[r2SCAN+rVV10] bare anatase-phase TiO2 (101) substrate, S atom (bonded to 2 C, and to Ti of the surface) of intact adsorbed thiophene, adsorption density 0.86 nm⁻²: r(S-C) = 1.72 Å, S(adsorbate)-Ti(surface) bond distance = 2.88 Å, Δz above the uppermost heavy atom of the adsorbate-free surface = 2.0 Å